{"compound": "Mn2OS", "space_group": "P-4m2", "method": "RPBE", "remark": "doubtful", "directional harmonic mean hole mass ⟨1/m_h*⟩⁻¹ [m_0]": 0.647}
{"compound": "hcp palladium", "space_group": "P6_3/mmc", "system": "+2.25% shear deformation between [1-100] and [0001]", "method": "r2SCAN meta-GGA", "D(E) averaged from about 0.2 eV below to about 0.2 eV above E_F [states/eV per atom]": 2.207, "average v_F [10⁵ m/s]": 2.362, "energy relative to the unstrained structure [meV atom⁻¹]": 0.702, "stress in shear [GPa]": 0.625}
{"compound": "trigonal SiAsI", "space_group": "P3m1", "method": "rev-vdW-DF2", "formation energy [eV atom⁻¹]": -0.05}
{"compound": "trigonal ordered Sn0.25Ge0.75", "space_group": "P-3m1", "method": "r2SCAN meta-GGA", "wavenumber of the lowest-lying optical phonon at the Brillouin zone centre (negative if imaginary) [cm-1]": 40.33}
{"compound": "AlB2-type yttrium diboride", "method": "DFT (PBE)", "unit-cell edge length a [angstrom]": 3.296, "lattice parameter c [angstrom]": 3.854, "density [g/cm³]": 5.062, "average nearest-neighbor distance [angstrom]": 2.171, "shortest center-to-vertex distance in the B coordination polyhedron [angstrom]": 1.903, "maximum first-shell bond length around boron [angstrom]": 1.903, "expt.": "a = 3.298, c = 3.843 Å (hexagonal), density = 5.05 g/cm³ (AlB2 type, calculated from the unit cell)"}
{"compound": "CdTl2SnSb4", "space_group": "Cm", "method": "DFT (PBEsol)", "remark": "doubtful", "D(E) averaged from about 0.2 eV below to about 0.2 eV above E_F [states/eV per atom]": 0.097}
{"compound": "CaCdCl4", "system": "2D sheet, uniaxial strain ε_yy = -1.5%, y in-plane and ⊥ shortest lattice vector", "method": "r2SCAN meta-GGA", "valence band maximum below the vacuum level [eV]": 8.46}
{"compound": "orthorhombic Hf2NbCN2", "space_group": "Imm2", "method": "PET-OMAD-S (machine-learned potential)", "bulk modulus K [GPa]": 262}
{"compound": "monoclinic PbGe5", "space_group": "C2/m", "method": "WC", "V/N [Å3/atom]": 26.1}
{"compound": "hexagonal thallium monoselenide (TlSe)", "space_group": "P6_3/mmc", "method": "DFT (PBE)", "D(E) averaged from about 0.2 eV below to about 0.2 eV above E_F [states/eV per atom]": 0.543, "average v_F [10⁵ m/s]": 5.391}
{"compound": "trigonal MgTl2C2", "space_group": "P-3m1", "method": "DFT (PBE)", "V/N [Å3/atom]": 17.5}
{"compound": "monoclinic ordered PdGe0.5Si0.5", "space_group": "P2_1", "method": "DFT (PBE)", "V/N [Å3/atom]": 15.7}